When YZn2AuO4 (space group P-3m1) is calculated with r2SCAN, the magnetization M is 0.00 μB per atom.
We ran r2SCAN on Ti4Au5C3 (space group P-3m1) and found that its volume is 14.0 Å³ per atom.
We ran r2SCAN on Ba2AlNbO6 (space group P63mc) and found that its density is 6.26 g/cm³, its energy above the lowest-energy combination of other phases is 19 meV/atom and its atomisation energy per atom is 6.33 eV/atom.
When double perovskite LiBa2OsO6 is calculated with r2SCAN, the formation enthalpy is -2.26 eV/atom.
When Li2ZnGaAlS5 (space group C222) is calculated with r²SCAN+rVV10, the density is 2.88 g/cm³, the energy above the lowest-energy combination of other phases is 9 meV/atom and the atomisation energy per atom is 3.96 eV/atom.
We ran r2SCAN on MnRuGa2 (space group I4/mmm) and found that its maximum atomic magnetic moment μ_max is 3.69 μB, its saturation magnetic polarisation Js is 0.00 T, its magnitude of the spin polarisation of the Fermi-level density of states is 0.00 % and its E(lowest non-FM order) − E(FM) is -74.1 meV per magnetic atom.
We ran r2SCAN on CoWN2 (space group P63/mmc) and found that its shear modulus μ is 149 GPa and its Young's modulus E is 382 GPa.
We ran r²SCAN+U on La4V3SiO16 (space group P1) and found that its density is 4.97 g/cm³ and its energy above the lowest-energy combination of other phases is 58 meV/atom.
When LaGaSb2(131) surface (space group C2221) (differently terminated) is calculated with r²SCAN+rVV10, the surface formation energy is 0.80 J m-2.
We ran r²SCAN+rVV10 on MoTeSe (space group P-6m2) and found that its density is 7.28 g/cm³, its energy above the lowest-energy combination of other phases is 31 meV/atom and its atomisation energy per atom is 4.24 eV/atom.
When CaMgCo2Si2 (space group P4/nmm) is calculated with r²SCAN+rVV10, the shear modulus μ is 51 GPa and the Young's modulus E is 119 GPa.
When an oxygen interstitial (O_i) in Nb5WOs2 (space group R-3m) is calculated with r2SCAN, the binding energy of a single interstitial O atom is 1.41 eV, the relaxation volume of one O interstitial is 8.3 Å^3 and the O-induced change in net cell magnetic moment (one atom added) is 0.00 μB.
When the (001) surface of Tl4Ca8FeTiTa10O39 (space group P1) (on: anion) is calculated with r2SCAN, the energy of adsorption Ead of H bound to an anion is -1.40 eV.
When the (0001) surface of Al2V4O9 (space group P-3c1) is calculated with r2SCAN, the surface formation energy is 1.72 J m-2.
When Zn(OH)F (space group Pnma) is calculated with r2SCAN, the formation enthalpy is -1.79 eV/atom.
When WPd8 (space group I4/mmm) is calculated with r2SCAN, the shear modulus μ is 73 GPa and the Young's modulus E is 196 GPa.